With r²SCAN with HSE06 band edges, we obtain for Al$_{Zr}$ in t-zirconium dioxide a ZPL energy for electron capture by the 0 charge state of 4.69 eV, an E$_{rel}$ (e⁻ capture at q = 0) of 1.79 eV, a ⟨ħω⟩ (e⁻ capture, initial q = 0) of 51 meV, a lower-bound Huang-Rhys factor for capture of an electron by the defect with charge 0 of 35.2, a classical electron capture barrier for charge state 0 of 1.18 eV and an emission maximum assuming radiative electron capture by a center of charge 0 of 2.90 eV.
Calculations on the (01$\bar{1}$2) surface plane of barium zincate (BaZnO$_2$) (P3$_1$21, trigonal) (O termination above O and Zn) with r2SCAN yield a specific surface energy of 0.85 J m⁻².
With r2SCAN, we obtain for MnCu$_6$La$_4$S$_{10}$(1$\bar{1}$3) (P$\bar{1}$, triclinic) (half a plane of S termination above half a plane of S and La) an occupied surface-state energy relative to the VBM of 0.30 eV and a half the trace of the surface stress tensor (tensile positive) of 0.5 N/m.
Calculations on a dilute Ga solute in Zr$_3$Ge (P4$_2$/n, tetragonal) with r2SCAN (remark: it replaces Ge; with a chemical potential of -2.42 eV for the replaced atom) yield a heat of solution ΔH$_{sol}$ from the pure element of -1.52 eV.